Simulation summary

Task: estimate the rVV10 result for Pt3TeS2Se3 (space group P3m1) (remark: without LO-TO splitting).
Answer: highest zone-center phonon 290 cm⁻¹

Task: estimate the r2SCAN result for CaF2-type NiSi2 (uniaxial strain ε = +2% along [110]) (remark: without LO-TO splitting).
Answer: highest zone-center phonon 351 cm⁻¹

Task: estimate the PET-MAD-S 1.6 (machine-learned potential) result for AlZn2Ca2 (space group Immm) (remark: without LO-TO splitting).
Answer: highest zone-center phonon 270 cm⁻¹

Task: estimate the PBEsol result for Hg2Zn3SSe4 (space group R3m) (+2.4% biaxial strain in the (11-20) plane) (remark: without LO-TO splitting).
Answer: highest zone-center phonon 292 cm⁻¹

Q: What does PBEsol give for KRbS5 (space group Cm) (remark: without LO-TO splitting)?
A: The highest zone-center phonon is 489 cm⁻¹.

Q: What does SevenNet-l3i5 (machine-learned potential) give for CsMg4SbBi2 (space group P4/mmm) (remark: without LO-TO splitting)?
A: The highest zone-center phonon is 208 cm⁻¹.

Task: estimate the HSE06 result for GeC2N4 (space group Pn-3m) (remark: without LO-TO splitting).
Answer: highest zone-center phonon 2477 cm⁻¹

Task: estimate the PBEsol result for HgNiBa2 (space group R3m) (remark: without LO-TO splitting).
Answer: highest zone-center phonon 145 cm⁻¹

Q: What does GFN1-xTB (tight binding) give for Al4P3As (space group Amm2) (remark: without LO-TO splitting)?
A: The highest zone-center phonon is 385 cm⁻¹.

Q: What does PET-MAD-S 1.6 (machine-learned potential) give for RuTi3 (space group Cmcm) (remark: without LO-TO splitting)?
A: The highest zone-center phonon is 294 cm⁻¹.

Task: estimate the PET-OMat-S (machine-learned potential) result for Pd5Mg (space group Cmmm) (at 1.5 GPa) (remark: without LO-TO splitting).
Answer: highest zone-center phonon 255 cm⁻¹

Task: estimate the GFN1-xTB (tight binding) result for NiAs-type AlP (space group P63/mmc) (remark: without LO-TO splitting).
Answer: highest zone-center phonon 270 cm⁻¹

Q: What does MACE-MPA-0 (machine-learned potential) give for Ag4OSe (space group P4mm) (remark: without LO-TO splitting)?
A: The highest zone-center phonon is 388 cm⁻¹.

Task: estimate the PBEsol result for L21 AlNi2Mn (remark: without LO-TO splitting).
Answer: highest zone-center phonon 326 cm⁻¹

Task: estimate the r2SCAN result for Al2ZnZr (space group P4/mmm) (using the ZrAuAl2 cell parameters) (remark: without LO-TO splitting).
Answer: highest zone-center phonon 315 cm⁻¹

Q: What does r2SCAN give for HfSnO4 (space group P-421m) (remark: without LO-TO splitting)?
A: The highest zone-center phonon is 782 cm⁻¹.